DD-RSH-CAM with spin-orbit coupling run on Zn3Mo2O9 (P21/m) finished: calculated minimum direct energy gap less the fundamental gap with the dielectric-dependent range-separated hybrid DD-RSH-CAM = 0.05 eV
r2SCAN+rVV10 run on V5Ge3(111) slab (I4/mcm, tetragonal) finished: surface energy σ = 2.21 J m-2
DFT-r2SCAN run on orthorhombic La2TiO5 finished: magnetization M = 0.00 μ_B/atom
DFT-HSE06 run on Gd2Mo3O12 (C2/c) finished: calculated min. direct gap = 4.70 eV
r2SCANh run on Ga8Nb7SbO32 (Cm) finished: calculated band-gap energy (incl. SOC) = 4.79 eV, ρ_calc = 5.17 g cm⁻³, formation energy with respect to competing phases = 19 meV/atom
DFT-HSE06 run on NaSnF5 (C2/c, monoclinic) finished: calculated min. direct gap = 6.94 eV
DFT-r2SCAN run on Ca2BiO2(AsO4) (Cmc21), (010) surface finished: surface energy σ = 0.62 J m-2
DFT-r2SCAN run on MgIrGe (Pnma, orthorhombic) finished: magnetization M = 0.00 μ_B/atom